Calculated properties

Compound  Case  Theory  Remark  Initial-state In 1s core-level binding energy shift relative to the In average in the defect-free film [eV]  In 1s binding energy shift in the initial-state approximation, relative to the same atom without the defect [eV]
reduced-density amorphous InGaZnO4 (ρ = 4.75 g cm⁻³)  In atom (neighbours O at 2.12, 2.13, 2.16, 2.22 and 2.54 Å; H at 2.03 Å; nearest metal Zn at 3.00 Å; 2.03 Å from the defect) at an O vacancy holding one H (charge +1; as H on metal; the missing O was bonded to 3 In; nearest metals In at 2.0 Å, In at 2.2 Å, In at 2.3 Å, Ga at 3.2 Å and Zn at 3.6 Å)  DFT (r2SCAN)  not checked against measurements; a learned potential made the glass; without the cell's charged background, about 0.2 eV higher per unit of positive charge; with the core hole its sign may differ  0.74  0.58
non-crystalline In–Ga–Zn oxide with [In]:[Ga]:[Zn] = 4:2:3  In atom (neighbours O at 2.13, 2.14, 2.18, 2.20, 2.20 and 2.26 Å; nearest metal Ga at 3.04 Å; 3.17 Å from the defect) at interstitial H (charge +1; as a hydroxyl; nearest metals Ga at 2.4 Å, In at 2.7 Å, Ga at 2.8 Å, In at 2.8 Å and In at 2.8 Å)  DFT (r2SCAN)  not checked against measurements; a learned potential made the glass; without the cell's charged background, about 0.2 eV higher per unit of positive charge; with the core hole its sign may differ  -0.45  0.33
amorphous oxide of In and Ga in the atomic ratio 3:1  In atom (bonded to 6 O; to 5 O without the defect; 2.84 Å from the defect) at interstitial H (charge +1; as a hydroxyl; nearest metals In at 2.7 Å, In at 2.8 Å, In at 2.8 Å, Ga at 3.0 Å and In at 3.2 Å)  DFT (r2SCAN)  not checked against measurements; a learned potential made the glass; includes a lasting rearrangement of the glass; without the cell's charged background, about 0.2 eV higher per unit of positive charge; with the core hole its sign may differ  -0.34  -0.05